CaCo2SiSb [I4mm], +2.4% biaxial strain in the (001) plane by r²SCAN -> lowest optical phonon at the zone centre (negative if imaginary) 143.4 cm⁻¹
ScHfRuCu [#216] by PBEsol -> lowest optical phonon at the zone centre (negative if imaginary) 127.9 cm⁻¹, electron-phonon coupling constant λ 0.316, electrons' mean free path at 300 K 7.101 nm
Au₂Cd₃ [#164] by HSE06 -> lowest optical phonon at the zone centre (negative if imaginary) 58.52 cm⁻¹
ordered Cd₀.₂Zn₀.₈O [#12] by r²SCAN -> lowest optical phonon at the zone centre (negative if imaginary) 95.67 cm⁻¹
HfZrMoAu [#99] by PBEsol -> lowest optical phonon at the zone centre (negative if imaginary) 90.00 cm⁻¹, resistivity from phonons at 300 K (in the basal plane) 26.87 μΩ cm, resistivity from phonons at 300 K (along c) 21.97 μΩ cm, electron-phonon coupling constant λ 0.527, electrons' mean free path at 300 K 4.839 nm
Ta₇Mo [#65] by SevenNet-l3i5 (machine-learned potential) -> lowest optical phonon at the zone centre (negative if imaginary) 75.10 cm⁻¹
Ge₂ZnS₂Te [#156], with the lattice vectors of Ge₂SnS₂Te by r²SCAN -> lowest optical phonon at the zone centre (negative if imaginary) 33.15 cm⁻¹
La₂NiSn [#160] by r²SCAN -> lowest optical phonon at the zone centre (negative if imaginary) 74.08 cm⁻¹